When V(B)× in BaYB12 (Fm-3m, no. 225) (supercell size: 56 atoms) is calculated with r2SCAN+D3(BJ), the electronic density of states near the Fermi level (within about 0.4 eV) is 0.094 states/eV per atom.
When Zr(Hf)× (next to 9 Hf and 5 Pd) in ordered Hf1.5Zr0.5Pd (P4mm, no. 99) (supercell size: 24 atoms) is calculated with DFT-PBEsol, the electronic density of states near the Fermi level (within about 0.4 eV) is 0.667 states/eV per atom.
We ran SCAN on Fe3Co5 (P3m1, no. 156) and found that its electronic density of states near the Fermi level (within about 0.4 eV) is 0.870 states/eV per atom, its spin polarisation in the vicinity of the Fermi level is -69.77 % and its highest spin moment of any atom is 2.765 Bohr magnetons.
When Pt(Rh) (4-fold site) in YRh6Si4 (P-6m2, no. 187) (1-in-18 replacement) is calculated with OFR2, the electronic density of states near the Fermi level (within about 0.4 eV) is 0.371 states/eV per atom.
When Nb substituting for Hf in ScHfZr6 (Amm2) (1 in 4) is calculated with DFT-PBEsol, the electronic density of states near the Fermi level (within about 0.4 eV) is 1.035 states/eV per atom.
When Ti5AlSn2 (I4/mcm, no. 140) is calculated with MGGAC, the electronic density of states near the Fermi level (within about 0.4 eV) is 0.997 states/eV per atom.
We ran DFT-HSE06 on W(Ta) in TaNbCAs (P63mc, no. 186) (1-in-8 replacement) and found that its electronic density of states near the Fermi level (within about 0.4 eV) is 0.282 states/eV per atom.
We ran DFT-r2SCAN on a neutral Zn vacancy (site 3 of 3) in Hf4NbZn5 (P4/mmm) (40-atom cell) and found that its electronic density of states near the Fermi level (within about 0.4 eV) is 0.564 states/eV per atom.
We ran optB88-vdW on Sc3RuCoGa4 (P3, no. 143) and found that its electronic density of states near the Fermi level (within about 0.4 eV) is 0.564 states/eV per atom.
We ran DFT-r2SCAN on Se(Sb) in Ga4NP2Sb (Pmm2, no. 25) (1-in-4 replacement) and found that its electronic density of states near the Fermi level (within about 0.4 eV) is 0.119 states/eV per atom.
When Al(Ge) in CaAu2Ge2 (I4/mmm, no. 139) (1-in-10 replacement) is calculated with DFT-r2SCAN, the electronic density of states near the Fermi level (within about 0.4 eV) is 0.322 states/eV per atom.
We ran DFT-r2SCAN on C(B) in La3Rh9B2Ge (P-3m1, no. 164) (x_C = 16.7%) and found that its electronic density of states near the Fermi level (within about 0.4 eV) is 0.531 states/eV per atom.
When Ti5Se4 (I4/m, no. 87) is calculated with DFT-PBEsol, the electronic density of states near the Fermi level (within about 0.4 eV) is 0.740 states/eV per atom.
When Rh(Co)× in RhCo3 (P63/mmc, no. 194) (supercell size: 24 atoms) is calculated with DFT-HSE06 (remark: doubtful: the cells may be in different spin or electronic states, so their differences needn't come from the stated change), the electronic density of states near the Fermi level (within about 0.4 eV) is 0.393 states/eV per atom, the spin polarisation in the vicinity of the Fermi level is -40.27 %, the cell spin magnetic moment is 41.09 Bohr magnetons and the highest spin moment of any atom is 2.255 Bohr magnetons.
We ran DFT-HSE06 on V(Mo)× in Mo2Si3C5 (Cm, no. 8) (supercell size: 30 atoms) (remark: doubtful: the average over energy may be far from the value at the Fermi level itself, and can even change the other way) and found that its electronic density of states near the Fermi level (within about 0.4 eV) is 0.243 states/eV per atom.
We ran MS-B86bl on V(Fe)× (site 2 of 5) in Fe7NiB4 (Amm2, no. 38) (supercell size: 36 atoms) and found that its electronic density of states near the Fermi level (within about 0.4 eV) is 0.552 states/eV per atom, its spin polarisation in the vicinity of the Fermi level is -29.96 %, its cell spin magnetic moment is 44.87 Bohr magnetons and its highest spin moment of any atom is 2.533 Bohr magnetons.
We ran r2SCAN+SOC on V(Ni)× in ordered Hf0.5Ti0.5Ni2 (F-43m, no. 216) (supercell size: 24 atoms) and found that its electronic density of states near the Fermi level (within about 0.4 eV) is 1.001 states/eV per atom.
When Nb2W2Mo3C7 (P3m1) is calculated with SG4, the electronic density of states near the Fermi level (within about 0.4 eV) is 0.374 states/eV per atom.
We ran DFT-PBEsol on Si(Bi) in Sr4BiP2 (I-42d, no. 122) (1-in-4 replacement) and found that its electronic density of states near the Fermi level (within about 0.4 eV) is 0.725 states/eV per atom.
When Sb(Mo) in MoN (molybdenum mononitride) (P3m1, no. 156) (1-in-18 replacement) is calculated with DFT-PBEsol, the electronic density of states near the Fermi level (within about 0.4 eV) is 0.528 states/eV per atom.
We ran DFT-r2SCAN on V(Ga)× (site 2 of 3) in Y2PtGa8 (P4/mmm, no. 123) (supercell size: 33 atoms) and found that its electronic density of states near the Fermi level (within about 0.4 eV) is 0.324 states/eV per atom.
We ran vdW-DF3-opt1 on Sb(In)× in ordered In0.5Al0.5P0.5Sb0.5 (P3m1, no. 156) (supercell size: 36 atoms) and found that its electronic density of states near the Fermi level (within about 0.4 eV) is 0.135 states/eV per atom.
When V(Y)× in YRh2Zn3 (P6/mmm, no. 191) (supercell size: 36 atoms) is calculated with DFT-PBEsol, the electronic density of states near the Fermi level (within about 0.4 eV) is 0.599 states/eV per atom.
When Pd4In3 (R-3, no. 148) is calculated with DFT-r2SCAN, the electronic density of states near the Fermi level (within about 0.4 eV) is 0.352 states/eV per atom.
When TiW2NbO8 (Pmm2) is calculated with DFT-HSE06 (remark: doubtful: it relaxed to a cell whose proportions differ from the given one's by over 8%), the electronic density of states near the Fermi level (within about 0.4 eV) is 0.327 states/eV per atom.
We ran HISS on Mn substituting for Ti (6-fold site) in Ti2Ni (Fd-3m) (1 in 16) (remark: doubtful: the cell isn't fully relaxed) and found that its electronic density of states near the Fermi level (within about 0.4 eV) is 0.461 states/eV per atom, its spin polarisation in the vicinity of the Fermi level is 19.34 %, its cell spin magnetic moment is 4.728 Bohr magnetons and its highest spin moment of any atom is 4.147 Bohr magnetons.
We ran DFT-HSE06 on Hf2ZrNbN4 (P-6m2) and found that its electronic density of states near the Fermi level (within about 0.4 eV) is 0.282 states/eV per atom.
When Zn(Ag) in Ru6CoAg (P4/mmm, no. 123) (1-in-4 replacement) is calculated with DFT-PBEsol, the electronic density of states near the Fermi level (within about 0.4 eV) is 1.282 states/eV per atom.
We ran DFT-HSE06 on Ti(V) in VNi2Si3 (P-4m2, no. 115) (1-in-4 replacement) and found that its electronic density of states near the Fermi level (within about 0.4 eV) is 0.374 states/eV per atom.
We ran DFT (LDA) on Sr3Mn2FeO9 (P3m1) and found that its electronic density of states near the Fermi level (within about 0.4 eV) is 0.390 states/eV per atom, its spin polarisation in the vicinity of the Fermi level is 26.86 % and its highest spin moment of any atom is 2.737 Bohr magnetons.
We ran r2SCAN+D3(BJ) on Pd2AsTe (P21/c, no. 14) and found that its electronic density of states near the Fermi level (within about 0.4 eV) is 0.451 states/eV per atom.
When Ag(Pt) in Pt3In2 (P63/mmc, no. 194) (1-in-24 replacement) is calculated with OFR2, the electronic density of states near the Fermi level (within about 0.4 eV) is 0.230 states/eV per atom.